First-principles data

rubidium dichloroiodide [Pa-3] was studied in r2SCAN+rVV10, where its conduction-band density of states effective mass equals 12.76 m₀, its lightest principal electron mass equals 4.78 m₀, its maximum directional electron effective mass equals 4.78 m₀, its vertical energy gap from the conduction band edge to the next band up equals 0.00 eV, its DOS effective mass md* for holes equals 12.04 m₀ and its effective hole mass mh* along the direction of smallest mass equals 3.98 m₀.
Within hybrid DFT (HSE06), thallium tungstate [F-43m] is found to have a computed band gap of 3.4 eV.